Calculated properties

At the PBEsol ΔSCF on r2SCAN+rVV10 geometries level, a Cl atom (bonded to Hf; accepting an H bond from O; Cl-Hf 2.43 Å) of intact adsorbed HfCl4 on amorphous InGaZnO4 with 6.9 OH per nm² (coverage 0.86 per nm²) (remark: its lab check passed, but had no case like this; one small patch, and a learned potential made the glass; the surface is metastable, as it has a lower form; a bond of the surface opens) shows a Cl 2p3/2 core ionization energy (relative to the vacuum level of the surface with no adsorbate, calibrated using one experimental peak) of 202.45 eV.